Calculated properties

When an O atom (neighbours Ga at 1.84 Å (which has 4 O), In at 2.10 Å (5 O), In at 2.12 Å (6 O); 3.93 Å from the defect) at an O vacancy holding one H (charge 0; as H on metal; the missing O was bonded to 1 In and 2 Ga; nearest metals Ga at 1.7 Å, Ga at 1.9 Å, Ga at 3.0 Å, Ga at 3.2 Å and In at 3.3 Å) in amorphous ternary oxide containing indium and gallium in a mole ratio of 1 to 2 is calculated with r²SCAN (remark: not checked against measurements; a learned potential made the glass; it may ionize in a larger cell; this form is never the stable one in HSE06), the isotropic ¹⁷O hyperfine coupling is -55.0 MHz, the principal ¹⁷O hyperfine value (smallest in size) is -47.1 MHz, the principal ¹⁷O hyperfine value (middle in size) is -47.2 MHz and the principal ¹⁷O hyperfine value (largest in size) is -70.8 MHz. We ran r²SCAN on an O atom (neighbours Ga at 1.96 Å (which has 3 O), Ga at 2.04 Å (5 O), In at 2.16 Å (5 O), Zn at 2.32 Å (5 O), Zn at 2.47 Å (4 O); 2.73 Å from the defect) at an O vacancy holding one H (charge 0; as H on metal; the missing O was bonded to 3 In and 1 Zn; nearest metals Zn at 1.8 Å, In at 2.2 Å, In at 2.4 Å, In at 2.6 Å and Zn at 3.0 Å) in amorphous InGaZnO₄ (remark: not checked against measurements; a learned potential made the glass; it may ionize in a larger cell; this form is never the stable one in HSE06) and found that its isotropic ¹⁷O hyperfine coupling is -88.0 MHz, its principal ¹⁷O hyperfine value (smallest in size) is -78.0 MHz, its principal ¹⁷O hyperfine value (middle in size) is -78.0 MHz and its principal ¹⁷O hyperfine value (largest in size) is -107 MHz. We ran r²SCAN on an O atom (neighbours Ga at 1.82 Å (which has 3 O), Zn at 1.90 Å (4 O), Ga at 1.96 Å (5 O); 3.02 Å from the defect) at an O vacancy holding one H (charge 0; as H on metal; the missing O was bonded to 1 Ga and 3 Zn; nearest metals Zn at 1.8 Å, Zn at 1.9 Å, Ga at 1.9 Å, Ga at 2.9 Å and Zn at 3.0 Å) in amorphous ternary oxide containing gallium and zinc in a mole ratio of 1 to 1 (remark: not checked against measurements; a learned potential made the glass; it may ionize in a larger cell; this form is never the stable one in HSE06) and found that its isotropic ¹⁷O hyperfine coupling is -67.4 MHz, its principal ¹⁷O hyperfine value (smallest in size) is -58.2 MHz, its principal ¹⁷O hyperfine value (middle in size) is -58.5 MHz and its principal ¹⁷O hyperfine value (largest in size) is -85.5 MHz.